Ti5NbC5 in Cm was studied in r²SCAN+rVV10, where its maximum niobium-93 nuclear quadrupole resonance (NQR) line frequency equals 11.74 MHz.